Simulation summary

- CsCl-type CsBr (Pm-3m), -2.4% biaxial strain in the (110) plane: LDA volume 34.3 Å³ per atom
- Pd2AgCu2In (P-6m2), at 4 GPa: PBEsol density of states within about 0.2 eV of the Fermi level 0.353 states/eV per atom